Simulation summary

We ran rev-vdW-DF2 on the band of the umbrella of CH3 bonded to Si (one mode per cell) at the reacting site after the step Ga(CH3)3(g) → Ga(CH3)2* + CH3* (at two bonded surface atoms (bare Si and bare Si)) on Si(110) slab with H atoms on the remaining surface sites (simulation cell of 1.3 nm²) (remark: the product may have lower forms) and found that its harmonic frequency is 1216 cm^-1.
When a vacancy–La defect pair (VO–LaAl) in α-alumina in #167 (μ_tot(q = +1) = 1 μB, μ_tot(q = 0) = 0 μB) is calculated with DD-r²SCAN (remark: such barriers missed their lab check, and real ones can be far lower), the classical electron capture barrier at charge +1 from the configuration coordinate diagram is 1.53 eV and the activation barrier for capture of an electron at charge +1, Marcus model is 1.31 eV.
When a C atom (in a molecule with no bond to the surface; bonded to 3 H and N; one of 4 alike) of intact adsorbed W(NtBu)2(NMe2)2 on β-Si₃N₄ (0001) facet functionalized with NH₂ at 6.0/nm² and NH at 6.0/nm² (adsorbate coverage of 0.67 per nm²) is calculated with PBEsol ΔSCF on r²SCAN+rVV10 geometries (remark: its lab check passed, but had no case like this), the C 1s BE (vs. E_vac of the adsorbate-free surface, one-point calibration to experiment) is 289.88 eV.
When a Mg interstitial defect (Mgᵢ) in cubic ordered Ga₀.₂₅Al₀.₇₅P in #215 (atomically ordered alloy) is calculated with DD-RSH-CAM, the minimum Mg–P interatomic distance in charge state +2 is 2.42 Å and the minimum Mg–P interatomic distance in charge state 0 is 2.40 Å.
When SrTiO₃ in the cubic Pm-3m structure with 4.17% of the O atoms replaced by H (2.1×10²¹ cm⁻³) (without spin-orbit coupling, periodic arrangement of neutral dopant atoms, undoped bulk r2SCAN cell dimensions) is calculated with TASK on r²SCAN geometries (remark: not checked against measurements), the energy shift upon doping of the lowest component of the split valence band maximum is -0.559 eV, the spectral weight (SW) of the lowest of the levels split from the top of the valence band is 9 %, the doping-induced shift of the second-lowest sublevel of the split valence band edge is -0.071 eV, the spectral weight of the second-lowest sublevel of the split valence band edge is 37 %, the shift of the third-lowest valence-band-edge sublevel upon doping is -0.012 eV and the spectral weight of the third-lowest VBM-derived level is 33 %.
When a bilayer of GaSe-type Ga2SSe (S-Ga-Ga-Se from the bottom) on GaSe-type Ga2SSe (Se-Ga-Ga-S from the bottom) sliding from AbbA BaaB to AbbA CbbC stacking (stacking sequence read from the bottom up, capital letters denote anions) is calculated with r²SCAN+rVV10 (remark: not checked against measurements), the cell parameter a (kept at the isolated-layer value) is 3.664 Å, the magnitude of the electrostatic potential step across a lone GaSe-type Ga2SSe layer on this lattice is 0.216 V and the interlayer binding energy (in AbbA BaaB stacking) is 15.07 meV/Å².
When a bilayer of GaSe-type GaInTe2 (Te-Ga-In-Te from the bottom) in AbbA CaaC stacking (stacking sequence read from the bottom up, capital letters denote anions) is calculated with HSE06 on r²SCAN+rVV10 geometries (remark: not checked against measurements), the valence band edge vs. the vacuum level above the top surface (at 0.12 of the way along Γ→K) is -5.516 eV, the proportion of the valence-band-edge state localised in layer 1 from the bottom is 44 %, the proportion of the valence-band-edge state localised in layer 2 from the bottom is 56 %, the conduction band minimum at M relative to the top vacuum level is -3.970 eV, the share of the CBM partial charge density in layer 1 from the bottom is 54 % and the share of the CBM partial charge density in layer 2 from the bottom is 46 %.
When Rh on N's site in TiAlN2 in I41/amd (an ordered alloy) is calculated with r²SCAN, the Bader charge on Rh is -1.75 e, the μ(Rh) is 0 μB, the relaxation volume ΔV_rel is 16.0 Å3, the minimum Rh-Al distance is 2.16 Å, the minimum Rh-Ti distance is 2.27 Å and the minimum Rh-N distance is 2.45 Å.
We ran DD-r²SCAN on Co on Si's site in 3C-SiC in F-43m (net spin 1 μB at charge 0 and 2 μB at charge -1, in a metastable form at charge -1) and found that its (0/-) defect level above the top of the valence band is 1.52 eV and its (0/-) defect level below the bottom of the conduction band is 1.08 eV.
When a Mo interstitial defect (Moᵢ) in m-zirconia is calculated with HSE, the minimum Mo–O interatomic distance in charge state -1 is 2.11 Å and the minimum Mo–O interatomic distance in charge state -2 is 2.14 Å.
We ran transition-state theory with Eckart tunneling on r²SCAN-D4//ωB97X-D3(BJ) on gas-phase protolytic ligand exchange between RhCl₃ and HN(CH₃)₂ forming Rh(N(CH₃)₂)Cl₂ and HCl (remark: the same calculation in ωB97M-V missed its lab check on rates; a ground state's spin is unsure; needs a change of spin, so may be far slower; overstated, as the saddle lies below the reactants; the pair may be trapped as a complex) and found that its singlet-channel log₁₀[k∞(100 °C)/(cm³ molecule⁻¹ s⁻¹)] is -9.4, its singlet-channel log₁₀[k∞(200 °C)/(cm³ molecule⁻¹ s⁻¹)] is -9.6, its singlet-channel log₁₀[k∞(300 °C)/(cm³ molecule⁻¹ s⁻¹)] is -10.1 and its singlet-channel log₁₀[k∞(400 °C)/(cm³ molecule⁻¹ s⁻¹)] is -10.6.
When the gas-phase ion-pair formation e⁻ + GaCp3 → GaCp2⁺ + Cp⁻ + e⁻ is calculated with ωB97M-V//ωB97X-D3(BJ) (remark: not checked against measurements), the thermochemical reaction threshold ΔE(0 K) is 6.43 eV.